First-principles data

Interstitial H neighboring interstitial H in zircon-type ZrSiO4 (charge -1, spin 1/2, about C1 symmetry, nucleus: O with 1 Si at 1.61 Å and 2 Zr at 2.18 to 2.19 Å, 2.19 Å from the atom with the most spin) was studied in PBEsol on HSE06 geometries (remark: this charge is never the stable one), where its isotropic ¹⁷O hyperfine constant A_iso equals 4.27 MHz, its A_dip(¹⁷O) (A∥ = A_iso + 2A_dip) equals -0.88 MHz, its quadrupolar coupling constant χ of oxygen-17 equals -2.53 MHz and its spin density integrated over the atom's Voronoi cell equals 0.021 electrons.
Within r2SCAN on HSE06 geometries, a Sr substitutional on Hf neighboring interstitial H in hafnium zirconate (space group Pc, no. 7) (polar orthorhombic phase, Hf and Zr in alternate (001) planes, charge 0, spin 1/2, about C1 symmetry, nucleus: O with 1 O at 2.08 Å, 2 Zr at 2.21 to 2.31 Å and 2 Hf at 2.23 to 2.24 Å, 2.08 Å from the atom with the most spin) (remark: this charge is never the stable one; in a test radical the isotropic part was over 25% off the all-electron value) is found to have an isotropic ¹⁷O hyperfine constant A_iso of -86.2 MHz and an A_dip(¹⁷O) (A∥ = A_iso + 2A_dip) of -58.4 MHz.
A Mo substitutional on Al in sapphire (aluminum(III) oxide) (charge -1, spin 1, about C3 symmetry, nucleus: O with 3 Al at 1.80 to 2.00 Å and 1 Mo at 2.12 Å, 2.12 Å from the atom with the most spin, mean of 3 alike) was studied in HSE06, where its isotropic ¹⁷O hyperfine constant A_iso equals 1.27 MHz, its A_dip(¹⁷O) (A∥ = A_iso + 2A_dip) equals -1.71 MHz, its quadrupolar coupling constant χ of oxygen-17 equals 2.44 MHz, its η_EFG equals 0.61, its spin density integrated over the atom's Voronoi cell equals 0.047 electrons and its p-orbital spin population in the atom's PAW sphere equals 0.010 electrons.
Within DD-PBE0 on HSE06 geometries, Mo on Ti's site in rutile TiO2 (space group P42/mnm) (charge 0, spin 1, about C2h symmetry, nucleus: O with 3 Ti at 1.94 to 1.97 Å, 5.44 Å from the atom with the most spin, mean of 2 alike) is found to have an isotropic ¹⁷O hyperfine constant A_iso of -1.11 MHz, an A_dip(¹⁷O) (A∥ = A_iso + 2A_dip) of 0.04 MHz, a quadrupolar coupling constant χ of oxygen-17 of 1.41 MHz and a spin density integrated over the atom's Voronoi cell of 0.000 electrons.
Within r2SCAN on HSE06 geometries, a N substitutional on O neighboring a N substitutional on O in α-quartz germanium(IV) oxide (space group P3_121, no. 152) (charge +1, spin 1/2, about C1 symmetry, nucleus: O with 2 Ge at 1.72 to 1.75 Å, 3.66 Å from the atom with the most spin) (remark: in a test radical the isotropic part was over 25% off the all-electron value) is found to have an isotropic ¹⁷O hyperfine constant A_iso of -5.05 MHz and an A_dip(¹⁷O) (A∥ = A_iso + 2A_dip) of -1.99 MHz.
An Al substitutional on Y in cubic yttrium sesquioxide (charge -1, spin 1/2, on the Y site with 6 O at a mean 2.28 Å, about C1 symmetry, nucleus: O with 4 Y at 2.21 to 2.37 Å, 2.37 Å from the atom with the most spin) was studied in PBEsol on HSE06 geometries, where its isotropic ¹⁷O hyperfine constant A_iso equals -14.8 MHz, its A_dip(¹⁷O) (A∥ = A_iso + 2A_dip) equals -2.19 MHz, its quadrupolar coupling constant χ of oxygen-17 equals -0.79 MHz and its spin density integrated over the atom's Voronoi cell equals 0.049 electrons.
Within r2SCAN on HSE06 geometries, Zr on In's site next to interstitial O in bixbyite In2O3 (space group Ia-3) (charge 0, spin 1/2, on the In site with 6 O at a mean 2.19 Å, about C1 symmetry, nucleus: O with 1 Zr at 2.08 Å, 1 O at 2.09 Å and 2 In at 2.09 to 2.19 Å, 2.09 Å from the atom with the most spin) (remark: this charge is never the stable one; in a test radical the isotropic part was over 25% off the all-electron value) is found to have an isotropic ¹⁷O hyperfine constant A_iso of -91.6 MHz and an A_dip(¹⁷O) (A∥ = A_iso + 2A_dip) of -64.7 MHz.
Within DD-PBE0 on HSE06 geometries, Rh on Mg's site in MgO (space group Fm-3m) (charge -1, spin 1, about Oh symmetry, nucleus: O with 5 Mg at 1.97 to 2.09 Å and 1 Rh at 2.28 Å, 2.28 Å from the atom with the most spin, mean of 6 alike) is found to have an isotropic ¹⁷O hyperfine constant A_iso of -29.6 MHz, an A_dip(¹⁷O) (A∥ = A_iso + 2A_dip) of -5.13 MHz, a quadrupolar coupling constant χ of oxygen-17 of -0.84 MHz and a spin density integrated over the atom's Voronoi cell of 0.055 electrons.
Co on Zr's site in monoclinic ZrO2 (space group P21/c) (charge -1, spin 2, about C1 symmetry, nucleus: O with 1 Co at 2.11 Å and 3 Zr at 2.15 to 2.27 Å, 2.11 Å from the atom with the most spin) was studied in r2SCAN on HSE06 geometries (remark: in a test radical the isotropic part was over 25% off the all-electron value), where its isotropic ¹⁷O hyperfine constant A_iso equals -12.6 MHz and its A_dip(¹⁷O) (A∥ = A_iso + 2A_dip) equals -4.01 MHz.
A Ba substitutional on Hf neighboring interstitial Cu in baddeleyite-type hafnium(IV) oxide (charge +1, spin 1, about C1 symmetry, nucleus: O with 2 Hf at 2.01 to 2.05 Å, 1 O at 2.04 Å and 1 Ba at 2.44 Å, 3.82 Å from the atom with the most spin) was studied in r2SCAN on HSE06 geometries (remark: in a test radical the isotropic part was over 25% off the all-electron value), where its isotropic ¹⁷O hyperfine constant A_iso equals -41.7 MHz and its A_dip(¹⁷O) (A∥ = A_iso + 2A_dip) equals -36.8 MHz.
A C substitutional on Si neighboring a S substitutional on O in alpha-quartz silicon(IV) oxide (charge +1, spin 1/2, about C1 symmetry, nucleus: O with 2 Si at 1.61 Å, 3.15 Å from the atom with the most spin) was studied in r2SCAN on HSE06 geometries (remark: in a test radical the isotropic part was over 25% off the all-electron value), where its isotropic ¹⁷O hyperfine constant A_iso equals -3.89 MHz and its A_dip(¹⁷O) (A∥ = A_iso + 2A_dip) equals -1.54 MHz.
A Li substitutional on Ga neighboring an O monovacancy in monoclinic gallium sesquioxide (charge +1, spin 1/2, on the Ga site with 4 O at a mean 1.84 Å and the O site with 3 Ga at a mean 1.91 Å, about C1 symmetry, nucleus: O with 3 Ga at 1.86 to 2.01 Å, 2.53 Å from the atom with the most spin) was studied in HSE06, where its isotropic ¹⁷O hyperfine constant A_iso equals -31.3 MHz, its A_dip(¹⁷O) (A∥ = A_iso + 2A_dip) equals -22.8 MHz, its quadrupolar coupling constant χ of oxygen-17 equals 3.22 MHz, its η_EFG equals 0.11, its spin density integrated over the atom's Voronoi cell equals 0.129 electrons and its site-projected net spin of s character (PAW sphere) equals 0.005 electrons.